compound	symmetry	system	functional	result
tetragonal Ca-Mg-In compound CaMg3In4	P4/mmm, #123	wavelength: 633, thickness: 10	DFT-PBEsol	chroma C* 1; share of sunlight that a flat surface absorbs 19 %; transmittance of daylight through a film 10 nm thick 22 %; width of the hyperbolic range of photon energy 0.00 eV; contrast of the reflectance between polarisations at 633 nm 4 points
In4Sn	P3m1	wavelength: 633, thickness: 10	DFT-PBEsol	chroma C* 0.00; share of sunlight that a flat surface absorbs 9 %; transmittance of daylight through a film 10 nm thick 14 %; width of the hyperbolic range of photon energy 0.00 eV; contrast of the reflectance between polarisations at 633 nm 0 points; mean absorption of a small sphere in water from 400 to 700 nm 3.3 μm² per μm³
orthorhombic lutetium platinum boride LuPtB	Pnma, #62	wavelength: 633, thickness: 10	DFT-PBE	chroma C* 2; share of sunlight that a flat surface absorbs 50 %; transmittance of daylight through a film 10 nm thick 28 %; width of the hyperbolic range of photon energy 0.00 eV; contrast of the reflectance between polarisations at 633 nm 7 points
hexagonal Sr-Pd-Ga compound Sr3PdGa5	P-62m, #189	wavelength: 633, thickness: 10	DFT-PBEsol	chroma C* 13; share of sunlight that a flat surface absorbs 38 %; transmittance of daylight through a film 10 nm thick 50 %; width of the hyperbolic range of photon energy 0.00 eV; contrast of the reflectance between polarisations at 633 nm 30 points; mean absorption of a small sphere in water from 400 to 700 nm 26.7 μm² per μm³
Li2PtSn	F-43m	wavelength: 633, thickness: 10	DFT-PBE	chroma C* 42; share of sunlight that a flat surface absorbs 27 %; transmittance of daylight through a film 10 nm thick 68 %; width of the hyperbolic range of photon energy 0.00 eV; contrast of the reflectance between polarisations at 633 nm 0 points; mean absorption of a small sphere in water from 400 to 700 nm 42.6 μm² per μm³
orthorhombic Ca-Ir-Ga compound CaIrGa	Pnma, #62	wavelength: 633, thickness: 10	DFT-PBE	chroma C* 5; share of sunlight that a flat surface absorbs 40 %; share of daylight that a film 10 nm thick passes 21 %; width of the hyperbolic range of photon energy 0.00 eV
tetragonal Li-Sr-Cd compound Li2SrCd2	I4/mmm, #139	wavelength: 230, thickness: 10	r2SCAN+rVV10	chroma C* 14; share of sunlight that a flat surface absorbs 22 %; transmittance of daylight through a film 10 nm thick 58 %; width of the hyperbolic range of photon energy 0.00 eV; contrast of the reflectance between polarisations at 230 nm 6 points
tetragonal strontium iridium silicide SrIr2Si2	I4/mmm, #139	wavelength: 800, thickness: 10	DFT-PBE	chroma C* 6; share of sunlight that a flat surface absorbs 50 %; transmittance of daylight through a film 10 nm thick 34 %; width of the hyperbolic range of photon energy 0.00 eV; contrast of the reflectance between polarisations at 800 nm 9 points
tetragonal Ba-Sr-Zn compound BaSrZn	I4mm, #107	wavelength: 633, thickness: 10	DFT-PBE	chroma C* 7; share of sunlight that a flat surface absorbs 38 %; transmittance of daylight through a film 10 nm thick 48 %; width of the hyperbolic range of photon energy 0.00 eV; contrast of the reflectance between polarisations at 633 nm 8 points
trigonal indium tin telluride InSnTe	P3m1, #156	wavelength: 300, thickness: 10	DFT-PBEsol	chroma C* 4; share of sunlight that a flat surface absorbs 23 %; transmittance of daylight through a film 10 nm thick 20 %; width of the hyperbolic range of photon energy 0.00 eV; contrast of the reflectance between polarisations at 300 nm 16 points
orthorhombic tantalum tungsten boride TaWB2	Amm2, #38	wavelength: 633, thickness: 10	DFT-r2SCAN	chroma C* 6; share of sunlight that a flat surface absorbs 38 %; share of daylight that a film 10 nm thick passes 27 %; width of the hyperbolic range of photon energy 0.00 eV
hexagonal Ra-Ag compound RaAg2	P6/mmm, #191	wavelength: 633, thickness: 10	DFT-r2SCAN	chroma C* 6; share of sunlight that a flat surface absorbs 42 %; share of daylight that a film 10 nm thick passes 39 %; width of the hyperbolic range of photon energy 0.00 eV
tetragonal magnesium aluminum silicide Mg2AlSi3	P4/mmm, #123	wavelength: 310, thickness: 10	DFT-r2SCAN	chroma C* 7; share of sunlight that a flat surface absorbs 19 %; share of daylight that a film 10 nm thick passes 24 %; width of the hyperbolic range of photon energy 0.26 eV
cubic iridium gallium germanide IrGaGe	F-43m, #216	wavelength: 800, thickness: 10	DFT-PBEsol	chroma C* 6; share of sunlight that a flat surface absorbs 32 %; transmittance of daylight through a film 10 nm thick 29 %; width of the hyperbolic range of photon energy 0.00 eV; contrast of the reflectance between polarisations at 800 nm 0 points
hexagonal Hf-Ir compound HfIr2	P6_3/mmc, #194	wavelength: 450, thickness: 10	DFT-PBE	chroma C* 3; share of sunlight that a flat surface absorbs 36 %; transmittance of daylight through a film 10 nm thick 11 %; width of the hyperbolic range of photon energy 0.00 eV; contrast of the reflectance between polarisations at 450 nm 1 points
tetragonal AsBa2F2Ge3	P4mm, #99	wavelength: 633, thickness: 10	DFT-PBEsol	chroma C* 4; share of sunlight that a flat surface absorbs 53 %; share of daylight that a film 10 nm thick passes 51 %; width of the hyperbolic range of photon energy 0.69 eV